Calculations on an O atom (bonded to 3 In and 1 Zn; 2.91 Å from the defect) at an O vacancy (charge +2; the missing O was bonded to 2 In and 1 Zn; nearest metals Zn at 2.0 Å, In at 2.3 Å, In at 2.6 Å, Ga at 3.2 Å and Zn at 3.3 Å) in amorphous In-Ga-Zn oxide (In:Ga:Zn = 3:1:2) with DFT-r2SCAN (remark: such values missed their lab check; a learned potential made the glass) yield a quadrupole coupling C_Q of ¹⁷O of -2.02 MHz and a field-gradient asymmetry η of 0.77.

Calculations on polar orthorhombic (Pca21) HfO2 with Y on 6.25% of the cation sites and compensating vacancies on 1.56% of the O sites, with the dopants filling adjacent cation planes in turn, normal to the polar phase's b axis (Hf30Y2O63 cell at its equilibrium lattice parameters) with DFT-r2SCAN yield a lattice constant a of 5.263 Å, a lattice constant b of 5.046 Å and a lattice constant c of 5.085 Å.

Calculations on a Si vacancy near the interface of SiO2 on 4H-SiC(11-20) (3.8 Å into the 4H-SiC from interface 2, at a site bonded to 4 C) with HISS (remark: one site in one model; the same calculation in HSE06 missed its lab check) yield a transition level above valence band of 4H-SiC (-1/-2) of 2.73 eV and a transition level above valence band of 4H-SiC (-2/-3) of 3.26 eV.

With PBEsol ΔSCF on r²SCAN+rVV10 geometries, we obtain for an O atom (in C5H7O2; bonded to C, and to Ga of the surface; one of 2 alike) of reacted acetylacetone (enol) (split into C5H7O2 (on Ga) and H (on N)) on bare GaN(10-10) (coverage 1.01 per nm²) (remark: its lab check passed, but had no case like this; other products may be lower) a core-level O 1s binding energy (from the vacuum level of the adsorbate-free surface, calibrated to one measured line) of 536.74 eV.